Si2GeO6 (space group C2) / SevenNet-0 (machine-learned potential) / V/N 13.7 Å^3/atom
Hf2N2S (space group P6_3/mmc) / r2SCAN / V/N 14.1 Å^3/atom